Calculated properties

r2SCAN+rVV10 gives orthorhombic C7H6CuN4 (Cmcm) an average frequency weighted by the Cu partial VDOS of 223 cm^-1, an average frequency weighted by the C partial VDOS of 867 cm^-1, an average frequency weighted by the N partial VDOS of 745 cm^-1 and an average frequency weighted by the H partial VDOS of 1642 cm^-1.

r²SCAN gives triclinic ZnGa2SeS3 (P1) an average frequency weighted by the Zn partial VDOS of 146 cm^-1, an average frequency weighted by the Ga partial VDOS of 183 cm^-1, an average frequency weighted by the Se partial VDOS of 161 cm^-1 and an average frequency weighted by the S partial VDOS of 266 cm^-1.

r2SCAN+U predicts that Ba2ZrVO6 (I4/mmm) has an average frequency weighted by the Ba partial VDOS of 112 cm^-1, an average frequency weighted by the Zr partial VDOS of 223 cm^-1, an average frequency weighted by the V partial VDOS of 295 cm^-1 and an average frequency weighted by the O partial VDOS of 377 cm^-1.

r2SCAN+rVV10 predicts that Cr3Te4 (C2/m) has an average frequency weighted by the Cr partial VDOS of 178 cm^-1 and an average frequency weighted by the Te partial VDOS of 108 cm^-1.

r²SCAN predicts that orthorhombic Sr2LaF8 (Immm) has an average frequency weighted by the Sr partial VDOS of 138 cm^-1, an average frequency weighted by the La partial VDOS of 120 cm^-1 and an average frequency weighted by the F partial VDOS of 242 cm^-1.

r²SCAN predicts that monoclinic Na2CN2 (disodium cyanamide) (C2/m) has an average frequency weighted by the Na partial VDOS of 189 cm^-1, an average frequency weighted by the C partial VDOS of 853 cm^-1 and an average frequency weighted by the N partial VDOS of 533 cm^-1.

r²SCAN gives monoclinic Pr3AsS5Cl2 (Cc) an average frequency weighted by the Pr partial VDOS of 108 cm^-1, an average frequency weighted by the As partial VDOS of 178 cm^-1, an average frequency weighted by the S partial VDOS of 233 cm^-1 and an average frequency weighted by the Cl partial VDOS of 146 cm^-1.

r2SCAN+rVV10 gives orthorhombic Sn2SeS (Pmn21) an average frequency weighted by the Sn partial VDOS of 92 cm^-1, an average frequency weighted by the Se partial VDOS of 127 cm^-1 and an average frequency weighted by the S partial VDOS of 200 cm^-1.

r²SCAN gives orthorhombic Co2N (dicobalt nitride) (Pnnm) a first moment of the normalized phonon density of states of 295 cm^-1, a Debye temperature ΘD based on the mean phonon frequency ⟨ω⟩ of 567 K, a largest phonon band gap of 91 cm^-1, a zero-point energy (ZPE) of 54.9 meV atom⁻¹ and a specific heat at constant volume at 298 K of 0.467 kJ/(kg K).

r²SCAN predicts that Cu3Au-type TiIr3 has an average frequency weighted by the Ti partial VDOS of 233 cm^-1 and an average frequency weighted by the Ir partial VDOS of 141 cm^-1.

r²SCAN gives LaAs2P3 (P21/m) a first moment of the normalized phonon density of states of 212 cm^-1, a Debye temperature ΘD based on the mean phonon frequency ⟨ω⟩ of 406 K, a largest phonon band gap of 49 cm^-1, a zero-point energy (ZPE) of 39.3 meV atom⁻¹ and a specific heat at constant volume at 298 K of 0.351 kJ/(kg K).

r2SCAN+rVV10 gives tetragonal In2Te5 (diindium pentatelluride) (I4/m) an average frequency weighted by the In partial VDOS of 112 cm^-1 and an average frequency weighted by the Te partial VDOS of 95 cm^-1.

r2SCAN+rVV10 predicts that rhombohedral NaGdSe2 (R-3m) has an average frequency weighted by the Na partial VDOS of 147 cm^-1, an average frequency weighted by the Gd partial VDOS of 106 cm^-1 and an average frequency weighted by the Se partial VDOS of 133 cm^-1.

r²SCAN gives Zr5NiSb3 (P63/mcm) an average frequency weighted by the Zr partial VDOS of 157 cm^-1, an average frequency weighted by the Ni partial VDOS of 145 cm^-1 and an average frequency weighted by the Sb partial VDOS of 137 cm^-1.

r²SCAN predicts that quadruple perovskite SrCu3Sn4O12 has an average frequency weighted by the Sr partial VDOS of 149 cm^-1, an average frequency weighted by the Cu partial VDOS of 211 cm^-1, an average frequency weighted by the Sn partial VDOS of 214 cm^-1 and an average frequency weighted by the O partial VDOS of 446 cm^-1.

r2SCAN+U gives double perovskite Sr2CoUO6 an average frequency weighted by the Sr partial VDOS of 129 cm^-1, an average frequency weighted by the Co partial VDOS of 196 cm^-1, an average frequency weighted by the U partial VDOS of 173 cm^-1 and an average frequency weighted by the O partial VDOS of 361 cm^-1.

r²SCAN gives ZrMnP (Pnma) an average frequency weighted by the Zr partial VDOS of 188 cm^-1, an average frequency weighted by the Mn partial VDOS of 216 cm^-1 and an average frequency weighted by the P partial VDOS of 320 cm^-1.

r²SCAN gives orthorhombic Gd3ScO6 (Cmc21) an average frequency weighted by the Gd partial VDOS of 139 cm^-1, an average frequency weighted by the Sc partial VDOS of 304 cm^-1 and an average frequency weighted by the O partial VDOS of 390 cm^-1.

r²SCAN gives orthorhombic BaSr2O3 (Immm) an average frequency weighted by the Ba partial VDOS of 104 cm^-1, an average frequency weighted by the Sr partial VDOS of 136 cm^-1 and an average frequency weighted by the O partial VDOS of 271 cm^-1.

r2SCAN+rVV10 gives orthorhombic HgCdTe2 (Pnma) an average frequency weighted by the Hg partial VDOS of 60 cm^-1, an average frequency weighted by the Cd partial VDOS of 89 cm^-1 and an average frequency weighted by the Te partial VDOS of 100 cm^-1.

r²SCAN gives SrCaW2O8 (I-4m2) an average frequency weighted by the Sr partial VDOS of 153 cm^-1, an average frequency weighted by the Ca partial VDOS of 178 cm^-1, an average frequency weighted by the W partial VDOS of 197 cm^-1 and an average frequency weighted by the O partial VDOS of 439 cm^-1.

r²SCAN predicts that triclinic K2MgMo2O8·2H2O (P-1) has an average frequency weighted by the K partial VDOS of 130 cm^-1, an average frequency weighted by the Mg partial VDOS of 299 cm^-1, an average frequency weighted by the Mo partial VDOS of 292 cm^-1, an average frequency weighted by the O partial VDOS of 423 cm^-1 and an average frequency weighted by the H partial VDOS of 1684 cm^-1.

r²SCAN predicts that Sr2Re6S11 (R-3c) has an average frequency weighted by the Sr partial VDOS of 84 cm^-1, an average frequency weighted by the Re partial VDOS of 198 cm^-1 and an average frequency weighted by the S partial VDOS of 281 cm^-1.

r²SCAN predicts that Mg2ZnSe2S (Cmc21) has an average frequency weighted by the Mg partial VDOS of 250 cm^-1, an average frequency weighted by the Zn partial VDOS of 143 cm^-1, an average frequency weighted by the Se partial VDOS of 141 cm^-1 and an average frequency weighted by the S partial VDOS of 251 cm^-1.

r2SCAN+rVV10 predicts that MgCd2Se2S (Cmc21) has an average frequency weighted by the Mg partial VDOS of 255 cm^-1, an average frequency weighted by the Cd partial VDOS of 99 cm^-1, an average frequency weighted by the Se partial VDOS of 146 cm^-1 and an average frequency weighted by the S partial VDOS of 241 cm^-1.

r²SCAN predicts that LiNb3O8 (P21/c) has an average frequency weighted by the Li partial VDOS of 270 cm^-1, an average frequency weighted by the Nb partial VDOS of 244 cm^-1 and an average frequency weighted by the O partial VDOS of 441 cm^-1.

r²SCAN gives trigonal Pd2In3 (P-3m1) an average frequency weighted by the Pd partial VDOS of 116 cm^-1 and an average frequency weighted by the In partial VDOS of 114 cm^-1.

r²SCAN gives orthorhombic SrCaGa4O8 (Imm2) an average frequency weighted by the Sr partial VDOS of 99 cm^-1, an average frequency weighted by the Ca partial VDOS of 216 cm^-1, an average frequency weighted by the Ga partial VDOS of 255 cm^-1 and an average frequency weighted by the O partial VDOS of 446 cm^-1.

r2SCAN+rVV10 gives CsAg4Cl7 (Immm) an average frequency weighted by the Cs partial VDOS of 48 cm^-1, an average frequency weighted by the Ag partial VDOS of 94 cm^-1 and an average frequency weighted by the Cl partial VDOS of 142 cm^-1.

r²SCAN gives monoclinic Ag2HgGeSeS3 (Cm) an average frequency weighted by the Ag partial VDOS of 68 cm^-1, an average frequency weighted by the Hg partial VDOS of 53 cm^-1, an average frequency weighted by the Ge partial VDOS of 198 cm^-1, an average frequency weighted by the Se partial VDOS of 145 cm^-1 and an average frequency weighted by the S partial VDOS of 246 cm^-1.

r²SCAN gives Ba2P2O7 (Pnma) an average frequency weighted by the Ba partial VDOS of 102 cm^-1, an average frequency weighted by the P partial VDOS of 638 cm^-1 and an average frequency weighted by the O partial VDOS of 489 cm^-1.

r²SCAN predicts that gamma-eucryptite (LiAlSiO4) (Pc) has an average frequency weighted by the Li partial VDOS of 384 cm^-1, an average frequency weighted by the Al partial VDOS of 490 cm^-1, an average frequency weighted by the Si partial VDOS of 597 cm^-1 and an average frequency weighted by the O partial VDOS of 520 cm^-1.